formula  system  functional  remark  result
the aqueous cleavage of the Si-N bond of Si(NHSiH3)2(NH2)-NHSiH3 (a cluster model of silicon nitride) by acid hydrolysis with H3O⁺  3 further explicit waters, etchant at 1 mol/L, associative path  r2SCAN-D4/SMD//B3LYP-D4  this method missed its lab check  Gibbs free energy of the reactant complex relative to the separated reactants at 25 °C -16.6 kJ mol⁻¹; free energy of intermediate 1 (adduct) at 25 °C with respect to the separated reactants -1.5 kJ mol⁻¹; second-intermediate free energy referenced to the free reactants (adduct, 25 °C) 6.8 kJ mol⁻¹; ΔG‡ for H transfer via TS3 measured from the separated reactants at 25 °C 3.2 kJ mol⁻¹; relative Gibbs energy of intermediate 3 (adduct, 25 °C, separated reactants = 0) -25.8 kJ mol⁻¹; ΔG_TS4 relative to the sum of the isolated reactants (Si-N scission, T = 25 °C) -18.4 kJ mol⁻¹
bare Cu(111)  reaction Ru(dmbd)(CO)3 → Ru(dmbd)(CO)2* + CO* (Ru(dmbd)(CO)3 = tricarbonyl(2,3-dimethylbutadiene)ruthenium) at a full inhibitor layer of acetic acid (bound by AcOH → C2H3O2* + ½ H2; 6.7 per nm²), 1.48 nm² cell  r2SCAN+rVV10  not checked against measurements; a product has no bond to the surface, and might desorb; a surface atom is drawn up, over an unknown barrier  energy of the adsorbed products relative to the separated reactants 1.64 eV